Calculated properties

When Mg3HfTi2Ag6 (Cmmm) is calculated with GGA-PBEsol, the ΔHf is -0.08 eV per atom.
We ran r²SCAN on ZnCu2GeSe4 (I-4) and found that its ΔHf is -0.44 eV per atom.
When Co2Cu4Al9 (P-3m1) is calculated with SevenNet-0 (machine-learned potential), the ΔHf is -0.34 eV per atom.
We ran GGA-PBEsol on BaAgNiAl5 (C2/c) and found that its ΔHf is -0.35 eV per atom.
We ran r²SCAN on B5P2AsSb2 (P1) (P1 order with 44% unlike pairs) and found that its ΔHf is -0.02 eV per atom.
We ran PET-OMat-S (machine-learned potential) on RuIrCo (P3m1) and found that its ΔHf is 0.03 eV per atom.
When In4SSeTe4 (Cm) is calculated with rVV10, the ΔHf is -0.31 eV per atom.
We ran HSE on Cs3ScF6 (Fm-3m) and found that its ΔHf is -3.42 eV per atom.
We ran r2SCAN+D3(BJ) on Ti8Rh (I4/mmm) and found that its ΔHf is -0.15 eV per atom.
When MnAu7 (I4/mmm) is calculated with BEEF-vdW (remark: doubtful: it includes the strain energy of another functional's geometry), the ΔHf is 0.04 eV per atom.
When Li2GeO3 (Cmc2_1) is calculated with r²SCAN, the ΔHf is -2.18 eV per atom.
We ran HSE on HfNb2AlC2 (P63/mmc) (remark: doubtful: it includes the strain energy of another functional's geometry) and found that its ΔHf is -0.83 eV per atom.